DFT results

HSE06@PBE run on Al₂AsP (P-4m2), 3/3 superlattice finished: theoretical bandgap energy = 2.04 eV
SCAN run on AlBNSb (R3m), in the unit cell of AlBNAs finished: theoretical bandgap energy = 0.00 eV
LDA run on Ga₂AlAs₂Sb (I-4m2) finished: theoretical bandgap energy = 0.15 eV
LAK run on Sc4BiSb3 (Pm-3m) finished: theoretical bandgap energy = 0.00 eV
GW (G0W0@PBE) run on c-boron nitride finished: theoretical bandgap energy = 6.04 eV; vs experiment: band gap 6.4 eV (zincblende, 300 K)
PBE0 run on YScN₂ (P-4m2), in the unit cell of YGaN₂ finished: theoretical bandgap energy = 3.61 eV
PBE0@PBE run on antifluorite rubidium selenide finished: theoretical bandgap energy = 3.45 eV
PBEsol run on antifluorite lithium sulfide (Fm-3m) finished: theoretical bandgap energy = 3.20 eV